Calculated properties

| crystal | symmetry | case | theory | remark | result | lab value |
|---|---|---|---|---|---|---|
| NbFeBa2O6 | P4/mmm | - | PBEsol+U | not the ground state | net spin moment 0.50 μB per atom | - |
| TiSiN | I41md | - | r2SCAN | - | theoretical energy gap 0.00 eV | - |
| PbBr2 | Pnma | - | optB88-vdW | - | theoretical E_g^dir 2.550 eV | - |
| CrNaKO3 | C2/c | - | r2SCAN | - | largest single-site spin moment (m_max) 2.000 μ_B | - |
| 4H-ZnS | P63mc | +0.8% biaxial strain in the (10-10) plane | HSE06@PBE | - | theoretical energy gap 3.36 eV | unstrained ZnS (4H, P63mc): band gap = 3.85 eV |
| ReHf3S4Se4 | P3m1 | under 4 GPa | PBE+D3(BJ) | - | a-axis lattice constant 3.447 Å; unit-cell parameter c 23.32 Å; mass density 8.065 g/cc; ⟨d_NN⟩ 2.542 Å; average distance from the Hf site to its 6 nearest neighbors 2.581 Å | - |
| Rb2SiF6 | Fm-3m | uniaxially strained by -0.5% along [111] | HSE06@PBE | - | theoretical energy gap 9.58 eV | - |
| CsCl-type RuSi | - | - | MS2 | - | V/N 12.4 Å³ per atom | - |
| wurtzite AlSb | - | - | MS2 | doubtful | effective mass of electrons 0.30 m_0 | AlSb (zincblende, F-43m): electron mass = 0.39 m_e |
| Sr6SiGeO2 | Pmma | - | PBE | - | theoretical E_g^dir 0.242 eV | - |
| SnTiSrBaO6 | Pmmm | under 2.5 GPa | PBE | - | harmonic average of the effective mass of holes over crystal directions 1.190 m_0 | - |
| ordered W0.5Mo0.5Te2 | Cm | under 4 GPa | GLLB-SC | - | theoretical energy gap 0.68 eV | - |